Computed values

r2SCAN+rVV10 gives O adsorbed on clean Pt(111), coverage 1.2 nm⁻² (lateral cell area of 0.80 nm²) (remark: r2SCAN+rVV10's magnetism here may be an artefact) a number of broken back bonds in the cell of 0.0.
HSE06 ΔSCF on r2SCAN geometries gives a Ga atom (neighbours O at 1.81, 1.85 and 1.87 Å; H at 1.62 Å; nearest metal Zn at 2.71 Å; 1.62 Å from the defect) at an O vacancy holding two H (charge +2; as one H on metal and a hydroxyl; the missing O was bonded to 2 In and 1 Ga; nearest metals Ga at 1.7 Å, In at 2.0 Å, In at 2.3 Å, In at 3.6 Å and Zn at 4.6 Å) in a-InGaZnO4 (low density, 4.75 g/cc) (remark: not checked against measurements; a learned potential made the glass; without the cell's charged background, about 0.2 eV higher per unit of positive charge) a core-level Ga 2p binding-energy shift (relative to its element's mean in the defect-free film) of 0.10 eV.
ωB97M-V with measured sublimation enthalpies predicts that the reaction Ir(EtCp)(cod)(g) + 9/4 CH3OH(g) → Ir(s) + 15/2 C2H4(g) + 9/4 CO(g) (cod: 1,5-cyclooctadiene) (remark: this method missed its lab check) has a reaction enthalpy at 298 K of 4.75 eV.
r2SCAN meta-GGA predicts that an O atom (bonded to 3 Ga; 2.61 Å from the defect) at an O vacancy holding one H (charge -1; as H on metal; the missing O was bonded to 2 Ga and 1 Zn; nearest metals Ga at 1.2 Å, Ga at 1.8 Å, Zn at 2.5 Å, Ga at 3.3 Å and Ga at 3.3 Å) in amorphous oxide of Ga and Zn in the atomic ratio 5:1 (remark: not checked against measurements; a learned potential made the glass; metals trap two of the electrons, and in HSE06 such forms are almost never as stable as charge +1; without the cell's charged background, about 0.2 eV higher per unit of positive charge; with the core hole its sign may differ) has an initial-state O 1s binding-energy shift (relative to its element's mean in the defect-free film) of 0.50 eV and an initial-state O 1s binding-energy shift (relative to the same atom without the defect) of 0.07 eV.
PBE0-D3(BJ) on r2SCAN+rVV10 geometries gives the reaction Al-N + NH3 → Al-NH2 + H-N of one molecule with one Al-N bond in AlN in the amorphous state (mean value for 3 representative bonds) (remark: the same calculation in r2SCAN+rVV10 missed its lab check on reaction energies; a learned potential made the glass; the search is unsure in glasses with a metal; many such bonds gave no path; at some sites the attacked bond doesn't fully break; at some sites it includes a lasting rearrangement of the glass) a reaction energy (from the free gas and the empty glass, negative if favourable) of 1.87 eV.
rev-vdW-DF2//r2SCAN+rVV10 gives the reaction [C5H14NSi]* + SiH2(NEt2)2 → NEt2* + [C5H14NSi]SiH2(NEt2)* (SiH2(NEt2)2 = bis(diethylamino)silane) at a full inhibitor layer of (dimethylamino)trimethylsilane (bound by SiMe3(NMe2) → SiC5H14N* + ½ H2; 1.9 per nm²) on clean (0001) facet of Ru (lateral cell area: 1.57 nm²) (remark: not checked against measurements; from a constrained structure, not a true saddle) a transition-state energy (relative to the separated reactants) of 2.96 eV and an activation barrier (from the adsorbed state) of 3.43 eV.
HSE06 hybrid DFT gives P on O's site in monoclinic HfO2 in P21/c (charge +2, spin 1/2, on the O site with 3 Hf at a mean 2.08 Å, about C1 symmetry, nucleus: P with 1 O at 1.69 Å and 3 Hf at 2.50 to 2.82 Å, part of the defect and with the most spin) (remark: this charge is never the stable one) a net spin on the atom (in its Voronoi cell) of 0.566 electrons, a net s spin on the atom (in its PAW sphere) of 0.017 electrons, a net p spin on the atom (in its PAW sphere) of 0.328 electrons and a net d spin on the atom (in its PAW sphere) of 0.014 electrons.
B2GP-PLYP-D3(BJ)//ωB97X-D3(BJ) predicts that the unimolecular decomposition of RuCl2(OH)(g) to RuCl(OH)(g) and Cl(g) (remark: not checked against measurements; a ground state's spin is unsure) has a bond dissociation energy at 0 K of 2.61 eV.